Simulation summary

1. CuSbTe [No. 31], same cell size and shape as NiSbTe: r²SCAN mean nearest-neighbour distance 2.574 angstrom, average distance from the Cu site to its 6 nearest neighbors 2.611 angstrom
2. HfRuIrGa [No. 216], same cell size and shape as TiRuIrGa: r²SCAN mean nearest-neighbour distance 2.633 angstrom, average distance from the Hf site to its 8 nearest neighbors 2.633 angstrom
3. TiSnO [No. 156], same cell size and shape as HfSnO: rVV10 mean nearest-neighbour distance 2.404 angstrom, average distance from the Ti site to its 3 nearest neighbors 1.998 angstrom
4. TaFeIr2 [I-4m2], on the lattice of CrFeIr2: r²SCAN mean nearest-neighbour distance 2.613 angstrom, average distance from the Ta site to its 12 nearest neighbors 2.667 angstrom
5. BeS [No. 164], (0001)-plane biaxial strain: -3%, cell clamped out of plane: HSE06+D3 mean nearest-neighbour distance 2.033 angstrom, shortest Be nearest-neighbour distance 2.033 angstrom, longest Be bond length in the first coordination shell 2.186 angstrom
6. MoZr<sub>3</sub>Nb<sub>2</sub>N<sub>6</sub> [No. 187], same cell size and shape as HfZr<sub>3</sub>Nb<sub>2</sub>N<sub>6</sub>: r²SCAN mean nearest-neighbour distance 2.238 angstrom, average distance from the Mo site to its 6 nearest neighbors 2.202 angstrom
7. MgHf3N4 [Pm-3m], +2.4% shear strain between [001] and [110]: r²SCAN mean nearest-neighbour distance 2.243 angstrom, shortest N nearest-neighbour distance 2.243 angstrom, longest N bond length in the first coordination shell 2.243 angstrom
8. CrIrTe [No. 63], [010], [001] shear strain component = +3.6%: r2SCAN+D3(BJ) mean nearest-neighbour distance 2.480 angstrom, shortest Te nearest-neighbour distance 2.624 angstrom, longest Te bond length in the first coordination shell 2.757 angstrom
9. BaSnSSe [Pmm2], on the lattice of SrSnSSe: HSE06 mean nearest-neighbour distance 2.856 angstrom, average distance from the Ba site to its 6 nearest neighbors 3.077 angstrom
10. PtSe<sub>2</sub> [No. 227], same cell size and shape as PtS<sub>2</sub>: r²SCAN mean nearest-neighbour distance 2.477 angstrom, average distance from the Se site to its 3 nearest neighbors 2.477 angstrom
11. Heusler MnCo<sub>2</sub>Sn, [110], [001] shear strain component = +1.12%: r²SCAN mean nearest-neighbour distance 2.562 angstrom, shortest Co nearest-neighbour distance 2.561 angstrom, longest Co bond length in the first coordination shell 2.594 angstrom
12. potassium dichloroargentate (KAgCl₂) [R3̄m], on the lattice of KAuCl2: HSE06 mean nearest-neighbour distance 2.533 angstrom, average distance from the Ag site to its 2 nearest neighbors 2.321 angstrom